Compound	Symmetry	System	Functional	Remark	Result
Ge	-	S_Ge-V_Ge associate, most stable configuration of each charge state	HSE06 hybrid DFT	the spin is unsure; a charge isn't stable at this strain	(+1/0) transition level above the valence band maximum under +2% biaxial (001) in-plane strain, for the lowest-energy orientation -0.075 eV
reaction ScCl3* + Si* → ScCl2* + SiCl* on Sc/Si-terminated ScSi(010) (axes c < a < b)	-	-	harmonic transition-state theory on rev-vdW-DF2	this method missed its lab check on barriers; close to its periodic image, so may depend on the cell's size	log10 of the forward rate constant in s⁻¹ at 200 °C, per site at unit coverages -14.0; log10 of the forward rate constant in s⁻¹ at 300 °C, per site at unit coverages -9.3; log10 of the forward rate constant in s⁻¹ at 400 °C, per site at unit coverages -6.0
InGaZnO4	No. 10	N_O-V_In associate, Ga and Zn ordered in rows, charge +1, spin 1/2, on the In site with 6 O at a mean 2.19 Å and the O site with 1 Ga and 3 In at a mean 2.15 Å, about C1 symmetry, nucleus: O with 1 N at 1.38 Å, 1 Ga at 2.11 Å and 2 In at 2.42 to 2.44 Å, 1.38 Å from the atom with the most spin	HSE06 hybrid DFT	-	smallest-magnitude principal value of the ¹⁷O hyperfine tensor 6.62 MHz; ¹⁷O HFC principal value A_ii (second largest in magnitude) 8.79 MHz; largest-magnitude principal value of the ¹⁷O hyperfine tensor -50.9 MHz; core contribution to the ¹⁷O Fermi contact term 13.9 MHz
single Si vacancy in the near-interface region of Si2N2O on (001)-oriented Si	-	2.3 Å into the Si from interface 1, at a site bonded to 4 Si	HSE06 hybrid DFT	one site in one model; one charge is only metastable; a nearby site is lower; a lower state of another sort isn't counted; includes a wider rearrangement of the stack; not converged with the cell's size; this method missed its lab check	ε(0/-2) − E_VBM, Si 1.41 eV; trap level depth E_c − E_t for the 0/-2 transition, relative to E_c of silicon -0.28 eV; 0/-2 CTL referenced to the VBM of amorphous Si2N2O 2.90 eV; conduction band minimum of amorphous Si2N2O minus the (0/-2) charge transition level 2.11 eV
NiSi2	No. 225	Ti_i defect	optB86b-vdW on r²SCAN geometries	not checked against measurements	E_sol(Ti) vs. bulk Ti -0.65 eV
gaseous AlCl(AsH3)	-	name: (arsine)chloroaluminium	binary-encounter-Bethe (BEB) theory on G0W0 levels//ωB97X-D3(BJ)	not checked against measurements	electron energy at the peak of the ionisation cross section 56 eV
GaN	-	As_N-Fe_Ga associate, charge +1, spin 2, about C3v symmetry, nucleus: N with 1 Fe at 1.91 Å and 3 Ga at 1.95 to 1.98 Å, 1.91 Å from the atom with the most spin, mean of 3 alike	HSE06 hybrid DFT	may be spin-contaminated; the sign means little, as η is near 1	¹⁴N quadrupole coupling constant e²qQ/h 0.58 MHz; η 0.91
interstitial Mo in amorphous CaMgSi2O6	-	q = +1, midgap Fermi level, mean over the most stable site in each supercell	r2SCAN meta-GGA	not checked against measurements; a learned potential made the glass	solution energy with bulk molybdenum as the reference state 2.32 eV; solution energy relative to a free Mo atom -3.29 eV
ZnTe	No. 216	interstitial H at the perfect screw dislocation, 1/2⟨110⟩ Burgers vector, ⟨110⟩ line direction, most stable core configuration found, defect spacing 17.3 Å along the line	r2SCAN meta-GGA	this method missed its lab check in Si	E_b to the dislocation (E_b > 0 attractive), E_F − E_VBM = 0.12 eV 0.91 eV; E_b to the dislocation (E_b > 0 attractive), E_F − E_VBM = 1.45 eV 1.54 eV
one Au adatom on monolayer WSe2 stretched biaxially by 1.5%	-	-	transition-state theory on r²SCAN+rVV10	this method missed its lab check on barriers; the prefactor is assumed, and may be tenfold off; only a scale, as the barrier is under 3 kT	site-to-site jump frequency per path along the easiest direction at 25 °C 3.3e+12 s⁻¹; site-to-site jump frequency per path along the easiest direction at 100 °C 4.7e+12 s⁻¹; site-to-site jump frequency per path along the easiest direction at 250 °C 7.6e+12 s⁻¹; site-to-site jump frequency per path along the easiest direction at 400 °C 1.1e+13 s⁻¹
TiSi2	No. 63	Pt_Ti defect	optB86b-vdW on r²SCAN geometries	not checked against measurements	defect formation energy of dissolved Pt, chemical potentials fixed by bulk Pt and bulk Ti 2.62 eV
Ga-Zn-O in the amorphous phase (Ga:Zn at. ratio 1:1)	-	O atom (bonded to 2 Ga and 1 Zn; 3.28 Å from the defect) at an O vacancy holding one H (charge +1; as H on metal; the missing O was bonded to 1 Ga and 3 Zn; nearest metals Zn at 1.7 Å, Zn at 2.0 Å, Ga at 2.1 Å, Zn at 2.9 Å and Ga at 3.4 Å)	r2SCAN meta-GGA	such values missed their lab check; a learned potential made the glass; the sign means little, as η is near 1	¹⁷O NMR quadrupolar coupling parameter C_Q 4.51 MHz; quadrupole asymmetry parameter η 0.96